Q: What does r2SCAN give for NaNdO3Pd (C2/m, #12) (remark: 4f moments left out)?
A: The net spin moment is 0.0 μ_B/atom.

Q: What does r2SCAN give for Au5Ga2 (Pnma, #62)?
A: The net spin moment is 0.0 μ_B/atom.

Q: What does r2SCAN+rVV10 give for epsilon-indium(II) selenide?
A: The net spin moment is 0.0 μ_B/atom.

Task: estimate the r2SCAN result for Cu24Mo4RhSe32Ti3 (I-42m, #121) (remark: the magnetic order is undecided).
Answer: net spin moment 0.0 μ_B/atom